At the HSE06 level, BaMnCO3F2 in P63/m shows a theoretical largest gap near E_F of 5.449 eV, a theoretical gap between the highest occupied and lowest unoccupied levels of 5.449 eV and a largest atomic spin magnetic moment of 4.360 μ_B.